First-principles data

Q: What does r2SCAN give for Mn₂LiSi₂Te₆ (P312)?
A: The shear modulus is 21 GPa and the Young's modulus is 53 GPa.

Task: estimate the r2SCAN result for Bi12SiO20 (I23).
Answer: shear modulus 31 GPa and Young's modulus 80 GPa
Experimentally, it has a shear modulus of 33 GPa and a Young's modulus of 84 GPa.

Task: estimate the r2SCAN+rVV10 result for Zn₃Se₂S (Imm2).
Answer: shear modulus 32 GPa and Young's modulus 83 GPa

Q: What does r2SCAN+D4 give for Bi2Ge3Te6 (R-3m)?
A: The shear modulus is 24 GPa and the Young's modulus is 59 GPa.

Q: What does r2SCAN give for Ga₂Si₂O₇ (P2₁/c)?
A: The shear modulus is 67 GPa and the Young's modulus is 176 GPa.

Task: estimate the r2SCAN result for Hf4ZrN4 (I4/m).
Answer: shear modulus 128 GPa and Young's modulus 326 GPa

Q: What does r2SCAN give for the Zr-Rh compound ZrRh (Cmcm)?
A: The shear modulus is 31.8 GPa and the Young's modulus is 89.7 GPa.

Q: What does r2SCAN give for ZnLa₃SrLiSb₂O₁₂ (Pc)?
A: The shear modulus is 60 GPa and the Young's modulus is 154 GPa.